Simulation summary

Formula	Space group	Functional	Average volume per atom [A^3/atom]
CaMg4Mn	P-6m2	MACE-MPA-0 (machine-learned potential)	25